Computed values

Within r2SCAN, an O atom (bonded to 2 In, 1 Ga and 1 Zn at 1.98 to 2.26 Å) in melt-quenched amorphous InGaZnO4 (quench rate 3 K/ps) (quenched sample no. 4, free of defects) (remark: such values missed their lab check; a learned potential made the glass) is found to have a quadrupole coupling C_Q of ¹⁷O of 2.78 MHz and a field-gradient asymmetry η of 0.36.